Calculated properties

hexagonal Sn2GeC [P-6m2] / PET-OMAD-S (machine-learned potential) / volume: 22.5 Å³/atom
rhombohedral lutetium copper oxide LuCuO2 [R-3m], -1.6% uniaxial strain along [1-100] / DFT (PBEsol) / volume: 14.3 Å³/atom